DFT results

compound, symmetry, system, theory, remark, work function [eV]
GeBi₂Te₄, -, "neutral missing bismuth atom (v_Bi) (site 2 of 2) in a sheet, +1% in-plane biaxial strain, 28-atom supercell", GGA-PBE, doubtful, 5.1
YTe₃, "Cmcm, orthorhombic", "2D sheet, 2-layer stack", PBE+D3(BJ), -, 4.7
B2 FeRh, Pm-3m, "(110) surface, 8.4 Å film", LDA, -, 5.2
La, -, "(0001) slab, approximately 9 Å thick, with Sc on the outermost La sites", GGA-PBE, -, 3.3
(010)-oriented TiIrO₄ surface, "P2₁/c, monoclinic", 6.9-Å-thick slab, PW91, -, 6.5
(001)-oriented CuAuSn surface, "I4/mmm, tetragonal", 12.8-Å-thick slab, LDA, -, 4.7
SrPtIn2, Cmcm, "(001) surface, 7.9 Å film", WC, -, 3.5
(100)-oriented ordered Si₁.₅Ge₀.₅C surface, "I4̄m2, tetragonal", 8.1-Å-thick slab, GGA-PBE, -, 4.6